{"formula": "InGaZnO4", "sg": "P2/m, no. 10", "case": "W–vacancy defect pair (WIn–VZn), Ga and Zn ordered in rows, charge +1, on the In site with 6 O at 2.17 to 2.23 Å, atom: O with 2 Ga at 1.83 to 1.84 Å and 1 Zn at 2.15 Å, 2.1 Å from the defect", "xc": "r²SCAN ΔSCF", "remark": "such values missed their lab check", "O 1s XPS chemical shift vs. the equivalent site in the defect-free crystal [eV]": -0.69, "O 1s core-level shift with respect to the site-averaged pristine bulk value [eV]": -0.43, "initial-state O 1s binding-energy shift with respect to the corresponding site in the pristine crystal [eV]": -0.73, "core-hole screening component of the oxygen 1s XPS chemical shift vs. the same crystallographic site in the defect-free crystal [eV]": 0.04}